When Cd substituting for Ag in tetragonal BaMg2AgZn (I4mm, #107) (substituted fraction x = 1/9) is calculated with PBEsol, the substitution energy is 0.09 eV.